Simulation summary

According to r²SCAN, a complex of Ge-site B and O in an interstitial position in zinc blende SiGe (an ordered alloy, charge -1, Cs symmetry, atom: the defect's B, with 1 O and 3 Si as neighbours) has a largest wavenumber from the one-atom partial Hessian (rest of the lattice frozen) of 806 cm-1, an Einstein-oscillator wavenumber ν̃_E for one atom vibrating along its second-stiffest axis in an otherwise rigid lattice of 549 cm-1 and an Einstein wavenumber along the softest principal axis (all other atoms fixed) of 539 cm-1.

At the RPBE at r²SCAN's lattice level, O-site N in β-gallia (charge 0, at a 3-fold site of O, Cs symmetry, atom: the defect's N, with 3 Ga as neighbours) shows a largest wavenumber from the one-atom partial Hessian (rest of the lattice frozen) of 694 cm-1.

At the PBEsol at r²SCAN's lattice level, a complex of substitutional Au and Li in an interstitial position in elemental silicon (charge 0, C3v symmetry, atom: the defect's Li, with 9 Si and 1 Au as neighbours) (remark: the ground state's spin is unsure) shows an Einstein frequency along the stiffest axis (all other atoms fixed, 64-site supercell, single k-point) of 430 cm-1.

At the r²SCAN level, Si on C's site next to Ti on Si's site in 4H-SiC [P63mc] (4H polytype, charge +1, C3v symmetry, atom: the defect's Si, with 3 Si and 1 Ti as neighbours) shows a largest wavenumber from the one-atom partial Hessian (rest of the lattice frozen) of 462 cm-1, an Einstein-oscillator wavenumber ν̃_E for one atom vibrating along its second-stiffest axis in an otherwise rigid lattice of 459 cm-1 and an Einstein wavenumber along the softest principal axis (all other atoms fixed) of 394 cm-1.

According to r²SCAN, Si on C's site next to interstitial C in C [Fd-3m] (charge +1, C1 but nearly Cs symmetry, atom: the defect's C, with 3 C as neighbours) has a largest wavenumber from the one-atom partial Hessian (rest of the lattice frozen) of 1453 cm-1, an Einstein-oscillator wavenumber ν̃_E for one atom vibrating along its second-stiffest axis in an otherwise rigid lattice of 1251 cm-1 and an Einstein wavenumber along the softest principal axis (all other atoms fixed) of 743 cm-1.

At the PBEsol at r²SCAN's lattice level, a complex of Hf-site Si and a missing O atom in hafnium zirconate [Pc, #7] (polar orthorhombic phase, Hf and Zr in alternate (001) planes, charge 0, at a 3-fold site of O, C1 symmetry, atom: the defect's Si, with 3 O and 1 Hf as neighbours) (remark: the structure may be metastable in r2SCAN) shows a largest wavenumber from the one-atom partial Hessian (rest of the lattice frozen) of 481 cm-1.

At the r²SCAN level, a complex of a P-on-In antisite and a missing In atom in indium(III) phosphide (charge -1, Cs symmetry, atom: the defect's P, with 4 P as neighbours) (remark: further local modes may be missing) shows a largest wavenumber from the one-atom partial Hessian (rest of the lattice frozen) of 337 cm-1, an Einstein-oscillator wavenumber ν̃_E for one atom vibrating along its second-stiffest axis in an otherwise rigid lattice of 308 cm-1 and an Einstein wavenumber along the softest principal axis (all other atoms fixed) of 308 cm-1.

At the r²SCAN level, Al-site P in α-aluminium oxide (charge -2, C3 symmetry, atom: the defect's P, with 3 O as neighbours) shows a largest wavenumber from the one-atom partial Hessian (rest of the lattice frozen) of 395 cm-1, an Einstein-oscillator wavenumber ν̃_E for one atom vibrating along its second-stiffest axis in an otherwise rigid lattice of 353 cm-1 and an Einstein wavenumber along the softest principal axis (all other atoms fixed) of 353 cm-1.